Computed values

Li-Ti co-doped h-BN-like AlN (2.08% Li, 4.17% Ti of cation sites), constrained to be planar, σ = 0, single SQS configuration, Al45Ti2LiN48 by LDA (remark: not checked against measurements) → relative energy with respect to the wurtzite phase 130.5 meV per formula unit
InGaZnO4 (space group P2/m, no. 10), Al–vacancy defect pair (Al(Zn)–V(Ga)), cation-ordered cell, M = 1 μB at charge +1, M = 0 μB at charge 0 by DD-r²SCAN (remark: one charge is never the lowest (negative U)) → ΔQ (+1/0) 3.58 amu^½ Å, largest shift in atomic position between the relaxed +1 and 0 charge states 0.30 Å
ordered Ga0.25Al0.75P (space group P-43m, no. 215), Cu on the Ga site (Cu(Ga)), ordered alloy, elemental reference states for all atomic chemical potentials by rev-vdW-DF2 with HSE06 band edges (remark: not checked against measurements) → formation energy with the Fermi level at midgap 2.01 eV, equilibrium charge state for a mid-gap Fermi level -1 e
amorphous In-Ga-Zn-O (In:Ga:Zn = 1:3:6), O atom (bonded to 1 Ga and 3 Zn; 3.81 Å from the defect) at an O vacancy with one H 3.6 Å away (charge -1; as H on metal; the missing O was bonded to 4 Zn; the metals nearest to the vacant site are Zn at 1.6 Å, In at 1.6 Å, Zn at 1.9 Å, Zn at 3.3 Å and Zn at 3.5 Å) by r2SCAN (remark: such values missed their lab check; a learned potential made the glass; metals trap two of the electrons, and in HSE06 such forms are almost never as stable as charge +1) → nuclear quadrupole coupling constant C_Q of ¹⁷O 3.13 MHz, asymmetry η_Q of the quadrupole coupling tensor 0.48
neutral In–Sb bond hydrolysis in In(OH)2(H2O)–SbH2 (InSb cluster model) in water, hydrolysis in pure water, 3 additional explicit water molecules by PBE0-D3(BJ)/SMD//B3LYP-D4 (remark: this method missed its lab check; includes the metal's uptake of water; the metal may hold too few waters) → Gibbs energy of the first transition state relative to the separated reactants (2 In-O bonds form and In-Sb breaks, 25 °C) 117.6 kJ/mol, Gibbs energy of the intermediate relative to the separated reactants, with the bond broken and no new group other than water on the metal, 25 °C 101.9 kJ mol⁻¹, Gibbs free energy of the second transition state (H transfer) relative to the separated reactants at 25 °C 120.5 kJ mol⁻¹
hydroxylated monoclinic ZrO2(001), with 7.5 bridging OH per nm², reaction O-TiCl3* + H2O → O-TiCl2(OH)* + HCl (co-reactant's ligand exchange; following O-H* + TiCl4 → O-TiCl3* + HCl; the grafted Ti is bonded to two O and one OH of the surface), 1.07 nm² cell by HSE06-D3(BJ)//r²SCAN+rVV10 (remark: r2SCAN+rVV10 missed its lab check on barriers; a lower path may exist; the barrier may be largely the molecule's release from another site) → ΔE‡ relative to the adsorbed reactants 1.70 eV, E_TS relative to the separated reactants 0.49 eV, reverse activation energy from an intermediate 0.79 eV
hexagonal La2O3 (space group P-3m1), N on O's site next to Y on La's site, charge 0, spin 1/2, on the O site with 6 La at a mean 2.73 Å, about Cs symmetry, nucleus: Y with 6 O at 2.24 to 2.73 Å and 1 N at 2.69 Å, part of the defect, 2.69 Å from the atom with the most spin by DD-PBE0 on HSE06 geometries (remark: the isotropic part lacks core polarization) → ⁸⁹Y isotropic hyperfine coupling constant 3.93 MHz, anisotropic ⁸⁹Y hyperfine parameter b (A∥ = a + 2b) -0.52 MHz
Si(110) with adsorbed H covering the rest of the surface, band of the symmetric B-Cl stretch of Cl bonded to B (mixed with the Si-B stretch of B bonded to two Cl and Si; the higher in wavenumber of 2 such; one mode per cell) at the reacting site after the step BCl3(g) → BCl2* + Cl* (at two bonded surface atoms (bare Si and bare Si)), computational cell 1.3 nm² in area by r²SCAN+rVV10 (remark: the product may have lower forms) → harmonic vibrational frequency 839 cm-1, harmonic frequency with H replaced by D 839 cm-1
clean InN(0001)-2×2 with In adatoms, reaction CH4(g) → CH3* + H* (dissociative adsorption; CH3 goes to the In rest atom and H to the In adatom) at an adatom and the nearest rest atom (bare In and bare In), 1.30 nm² cell by transition-state theory on RPBE//r²SCAN+rVV10 (remark: r2SCAN+rVV10 missed its lab check on barriers; its electronic state is in doubt; the path was followed in a higher electronic state) → log10 of the gas-surface reaction rate in s⁻¹ per free site at a reactant gas pressure of 1 Torr and 400 °C -11.4, log10 of the gas-surface reaction rate in s⁻¹ per free site at a reactant gas pressure of 1 Torr and 550 °C -8.7, log10 of the gas-surface reaction rate in s⁻¹ per free site at a reactant gas pressure of 1 Torr and 700 °C -6.7
NbC (space group Fm-3m), Rh migration by the vacancy mechanism, on C's site, paired with a vacancy of C by r2SCAN → Bader charge of Rh in the lowest-energy configuration -1.20 e, Rh magnetic moment in the lowest-energy configuration 0 Bohr magnetons, ground-state relaxation volume 11.8 Å³, nearest rhodium-niobium separation in the lowest-energy state 2.45 Å, nearest rhodium-carbon separation in the lowest-energy state 3.18 Å
gas-phase ion-pair formation e⁻ + Ga(MeCp)Me → Ga(MeCp)⁺ + CH3⁻ + e⁻ by CCSD(T)//ωB97X-D3(BJ) (remark: not checked against measurements) → thermochemical threshold E_th(0 K) 8.20 eV
bare Rh(111), ordered monolayer of the phosphonic acid C2H7O3P (R-PO(OH)2 → RPO3H* + ½ H2, R = ethyl) by r²SCAN+rVV10 on rev-vdW-DF2 geometries (remark: this kind of calculation missed its lab check) → most stable coverage by energy per molecule (among 3.22, 4.02 and 4.6) 4.02 molecules/nm²